Computed values

| Compound | Space group | Case | Functional | Result |
|---|---|---|---|---|
| B5N4P | Imm2 | neutral B vacancy (next to 2 N and 2 P), 70-atom cell | HSE06 | theoretical widest gap near the Fermi level 2.352 eV; theoretical gap between filled and empty levels 0.000 eV |
| (100)-oriented Zn2GaNO2 surface | Cmc21 | 14.4 Å thick layer | HSE06 | electron affinity 3.51 eV |